{"formula": "GaBr", "sg": "C2/m", "xc": "rVV10", "⟨d⟩ from the Br site to its 2 NNs [Å]": 2.617}
{"formula": "monoclinic MgH4O2Br2", "sg": "C2/m", "xc": "r2SCAN meta-GGA", "⟨d⟩ from the Br site to its 2 NNs [Å]": 2.360}
{"formula": "Se2Br", "sg": "C2/m", "xc": "r2SCAN+D3(BJ)", "⟨d⟩ from the Br site to its 2 NNs [Å]": 2.726}